Computed values

Q: What does HSE06 give for GaGeP [P3m1] (remark: without LO-TO splitting)?
A: The highest zone-center phonon is 384 cm-1.